{"formula": "reaction Zn(C2H5)(dmap)* → Zn(C2H5)* + dmap* on Cu(111)", "case": "dmap: 1-dimethylamino-2-propoxide", "xc": "rev-vdW-DF2", "remark": "this method puts whole depositions too far uphill", "surface reaction energy ΔE, each adsorbate in its own cell [eV]": -0.21}
{"formula": "tetragonal Mg", "sg": "I4/mmm", "case": "(111) single crystal, in-plane transport perpendicular to [10-1], fully diffuse surface scattering (p = 0)", "xc": "r2SCAN + a Boltzmann size-effect model", "remark": "in this method it relaxed into a higher symmetry; the lattice has imaginary phonons at 295 K in one or more functionals", "thin-film resistivity at 295 K and 5 nm thickness [μΩ cm]": 10.9, "thin-film resistivity at 295 K and 10 nm thickness [μΩ cm]": 7.35, "thin-film resistivity at 295 K and 20 nm thickness [μΩ cm]": 5.37}
{"formula": "a-Ga-Zn-O (Ga:Zn = 5:1) containing an H_i defect", "case": "mean over 20 sites with 2 Ga around the hydroxyl's O", "xc": "HSE06 hybrid DFT", "remark": "a learned potential made the glass; not checked against measurements", "minimum one-hop energy barrier, proton to another O atom, q = +1 [eV]": 0.69}
{"formula": "gas-phase reaction GaH2Et → GaH3 + C2H4", "xc": "transition-state theory on ωB97M-V//PBE0-D3(BJ)", "remark": "not checked against measurements", "log10 of the high-pressure-limit unimolecular rate constant k∞ in s⁻¹ at 200 °C": -3.1, "log10 of the high-pressure-limit unimolecular rate constant k∞ in s⁻¹ at 300 °C": -0.4, "log10 of the high-pressure-limit unimolecular rate constant k∞ in s⁻¹ at 400 °C": 1.5}
{"formula": "alpha-MoSi2", "case": "substitutional tin impurity at the silicon site (Sn_Si)", "xc": "DFT (PBEsol)", "remark": "not checked against measurements", "hydrostatic strain-induced shift in formation energy at ΔV/V = -1.5% [meV]": 188, "hydrostatic strain-induced shift in formation energy at ΔV/V = +1.5% [meV]": -181, "formation energy shift under -2% in-plane biaxial strain on (001) [meV]": 365, "formation energy shift under +2% in-plane biaxial strain on (001) [meV]": -328, "formation energy change ΔE_form (uniaxial stress ∥ [100], -1% strain) [meV]": 64, "formation energy change ΔE_form (uniaxial stress ∥ [100], +1% strain) [meV]": -64}
{"formula": "gas-phase dissociative electron attachment e⁻ + SeH(NEtMe) → SeH⁻ + NEtMe", "xc": "r2SCAN-D4//ωB97X-D3(BJ)", "remark": "not checked against measurements", "Eth (thermochemical, 0 K) [eV]": -0.32}
{"formula": "SiH2OH(a) → SiH2(a) + OH(a) at the Si-terminated WSi2(112) surface, tetragonal polymorph", "xc": "harmonic transition-state theory on optB88-vdW//rev-vdW-DF2", "remark": "the same calculation in rev-vdW-DF2 missed its lab check on barriers", "log₁₀ of the forward rate constant kf (s⁻¹) at 200 °C": 12.2, "log₁₀ of the forward rate constant kf (s⁻¹) at 300 °C": 12.3, "log₁₀ of the forward rate constant kf (s⁻¹) at 400 °C": 12.4, "log10 of the reverse rate constant in s⁻¹ at 300 °C, per site at unit coverages": 8.1}
{"formula": "beta-Si3N4", "sg": "P6_3/m", "case": "titanium-vacancy pair (Ti_Si–V_N), charge 0, spin 1/2, on the N site with 3 Si at a mean 1.73 Å, about Cs symmetry, nucleus: Si with 4 N at 1.71 to 1.74 Å, 3.17 Å from the atom with the most spin, mean of 2 alike", "xc": "DD-PBE0 on HSE06 geometries", "atomic spin population (Voronoi partitioning) [electrons]": 0.001}
{"formula": "Cu substituting for Ru at the coincidence interface of RuAl(110) with Ti-terminated TiN(111)", "case": "optimal segregation site, A = 1.64 nm² per solute, coincidence lattice of 13:21 surface meshes, azimuthal rotation 11.3°, TiN strained by 1.7% and -1.2%", "xc": "r2SCAN meta-GGA", "remark": "an idealized interface, with no sites tried inside the TiN", "shortest Cu–Al interatomic distance involving the solute [angstrom]": 2.56, "shortest Cu–Ru interatomic distance involving the solute [angstrom]": 2.83, "Bader charge on the Cu solute atom [e]": -0.74, "Voronoi cell volume of the Cu solute [Å³]": 13.7}
{"formula": "a-Mo30Si45O25", "case": "rapidly cooled from the liquid state", "xc": "DFT (PBEsol)", "remark": "its elements have begun to separate, so it may depend on the cell's size; a learned potential made the glass", "density (ρ) [g/cc]": 5.28}
{"formula": "amorphous In-Ga-Zn oxide (In:Ga:Zn = 2:1:3)", "case": "Zn atom (neighbours O at 1.92, 2.01 and 2.13 Å; H at 1.59 Å; nearest metal Zn at 2.86 Å; 1.59 Å from the defect) at interstitial H (charge -1; as H on metal; nearest metals Zn at 1.6 Å, Zn at 1.7 Å, In at 2.9 Å, In at 3.1 Å and Zn at 3.3 Å)", "xc": "HSE06 ΔSCF on r2SCAN geometries", "remark": "not checked against measurements; a learned potential made the glass; usually not the lowest form at this charge; without the cell's charged background, about 0.2 eV higher per unit of positive charge", "zinc 2p core-level binding energy minus its mean value in the film without defects [eV]": 0.42}
{"formula": "TiN(100) (clean surface)", "case": "inhibitor layer of ethanol (bound by EtOH → C2H5O* + ½ H2), supercell area of 1.78 nm²", "xc": "RPBE//r2SCAN+rVV10", "remark": "r2SCAN+rVV10 missed its lab check on layers' densities and losses", "ΔE_rxn per added molecule, 0 → 0.6 nm⁻² [eV]": -0.57, "ΔE_rxn per added molecule, 0.6 → 1.1 nm⁻² [eV]": -0.56, "ΔE_rxn per added molecule, 1.1 → 2.2 nm⁻² [eV]": -0.57, "ΔE_rxn per added molecule, 3.9 → 4.5 nm⁻² [eV]": -0.62, "ΔE_rxn per added molecule, 4.5 → 5.6 nm⁻² [eV]": -0.57, "ΔE_rxn per added molecule, 5.6 → 6.2 nm⁻² [eV]": 0.08}
{"formula": "gas-phase dissociation Sn(CH2SiMe3)Cl3 → Sn(CH2SiMe3)Cl2 + Cl", "xc": "PBE0-D3(BJ)//ωB97X-D3(BJ)", "remark": "not checked against measurements", "energy required to break the bond at T = 0 K [eV]": 3.70}
{"formula": "amorphous 1:1:2 indium-gallium-zinc oxide", "case": "Zn atom (bonded to 4 O; to 5 O without the defect; 2.37 Å from the defect) at an O vacancy (charge 0; the missing O was bonded to 1 In, 1 Ga and 1 Zn; nearest metals Ga at 1.4 Å, In at 1.8 Å, Zn at 2.4 Å, Zn at 3.2 Å and Zn at 3.3 Å)", "xc": "r2SCAN meta-GGA", "remark": "not checked against measurements; a learned potential made the glass; with the core hole its sign may differ", "Zn 1s binding energy shift without final-state effects, relative to the Zn average in the defect-free film [eV]": 0.26, "initial-state zinc 1s core-electron binding energy minus that of the same atom without the defect [eV]": 0.39}
{"formula": "RuAl (CsCl prototype), Σ5 (210)[001] symmetric tilt GB, Si on Ru site", "case": "1.19 nm² per solute atom", "xc": "r2SCAN meta-GGA", "remark": "not checked against measurements; the host has moments that may be an artifact", "effect of solute on work of separation, per solute atom, Rice-Wang (positive = cohesion-enhancing, negative = embrittling), ground-state solute site on either fracture surface [eV]": -0.89, "solute-induced change in work of separation, with the solute at its most stable site on either fracture surface [J/m2]": -0.12, "solute segregation energy to the free surface of RuAl, substitutional bulk reference, most favourable site on either fracture surface (negative favours segregation) [eV]": -3.21}
{"formula": "dissociation of adsorbed CH2 into CH* and H* on Si-terminated Mo3Si(110)", "xc": "harmonic transition-state theory on r2SCAN+rVV10//rev-vdW-DF2", "remark": "the same calculation in rev-vdW-DF2 missed its lab check on barriers", "log₁₀ of the forward rate constant kf (s⁻¹) at 200 °C": 8.0, "log₁₀ of the forward rate constant kf (s⁻¹) at 300 °C": 8.9, "log₁₀ of the forward rate constant kf (s⁻¹) at 400 °C": 9.5, "log10 of the reverse rate constant in s⁻¹ at 300 °C, per site at unit coverages": 11.1}
{"formula": "the reaction CH3CH* → CH3C* + H* on Ru(0001)", "xc": "r2SCAN+rVV10//rev-vdW-DF2", "remark": "the same calculation in rev-vdW-DF2 missed its lab check", "forward barrier Ea,fwd, referenced to the adsorbed reactant [eV]": 0.01}
{"formula": "BCl2 adsorbate on Ni(111)", "xc": "optB88-vdW//rev-vdW-DF2", "remark": "the same calculation in rev-vdW-DF2 missed its lab check", "formation energy (gas-phase references: HCl, BH3, H2) [eV]": -2.85}
{"formula": "added oxygen atom in amorphous Ta4N", "case": "mean over sampled cells, zero-point vibrations neglected", "xc": "r2SCAN meta-GGA", "remark": "not checked against measurements; a most stable site has a host atom moved to another place, and a lower one may have been missed; for H in metallic glasses such barriers are mostly above the measured ones; a learned potential made the glass", "diffusion barrier [eV]": 2.05}
{"formula": "Si(111) covered by 1 ML F (one per top Si atom)", "case": "etch step (*Si)3Si• + IF5(g) → (*Si)3SiF + IF4(g) (the dangling bond taking F from IF5), cell area 1.15 nm²", "xc": "HSE06-D3(BJ)//r2SCAN+rVV10 with a ωB97M-V cluster correction", "remark": "not checked against measurements", "E_ads before reaction (negative = bound) [eV]": -0.36, "overall reaction energy, separated reactants to separated products [eV]": -1.78, "reaction energy from the separated reactants to the adsorbed products, before desorption [eV]": -1.92, "energy change on desorption of the gaseous product [eV]": 0.14}
{"formula": "wurtzite AlN", "sg": "P6_3mc", "case": "oxygen-vacancy pair (O_N–V_N), charge -1, spin 1/2, about Cs symmetry, nucleus: O with 3 Al at 1.81 to 1.89 Å, part of the defect, 2.54 Å from the atom with the most spin", "xc": "r2SCAN on HSE06 geometries", "e²qQ/h for ¹⁷O [MHz]": 2.59, "atomic spin population (Voronoi partitioning) [electrons]": 0.017}
{"formula": "gaseous SrCp2", "case": "name: bis(cyclopentadienyl)strontium", "xc": "ωB97X-D3(BJ)", "zero-point vibrational energy (ZPVE) [eV]": 4.536}
{"formula": "reaction of HF with Ga(OH)2(H2O)–PH2 (model compound for GaP) that cleaves the Ga–P linkage in aqueous solution", "case": "6 additional explicit water molecules, 1 M etchant, pathway in which the metal first binds the incoming group", "xc": "PBE0-D3(BJ)/SMD//B3LYP-D4", "remark": "this method missed its lab check; in ωB97M-V/SMD it lies below a neighboring minimum, so is no barrier from that side; includes the metal's uptake of water; the metal may hold too few waters", "G(TS3, Ga-P breaking) − ΣG(isolated reactants) at 25 °C [kJ mol⁻¹]": -9.8}
{"formula": "the aqueous cleavage of the Al-O bond of [C2H8AlO8]⁺ (SMILES O=C1[O][Al+:1](<-[OH2])(<-[OH2])(<-[OH2])(<-[OH2:2])[O]C1=O, between its mapped atoms) by water", "case": "3 further explicit waters, in pure water, water exchange", "xc": "ωB97M-V/SMD//B3LYP-D4", "remark": "this method missed its lab check; ωB97M-V's barriers on metals are below measured ones", "gas-phase ΔEel part of the activation Gibbs energy at 25 °C [kJ mol⁻¹]": 37.2, "solvation contribution to the Gibbs free energy of activation (implicit solvent, 25 °C) [kJ mol⁻¹]": 14.2, "zero-point correction to the Gibbs free energy barrier at 25 °C [kJ mol⁻¹]": -9.4, "thermal enthalpy contribution to the Gibbs free energy of activation at 25 °C [kJ mol⁻¹]": 2.0, "−TΔS‡ at 25 °C [kJ mol⁻¹]": -6.2}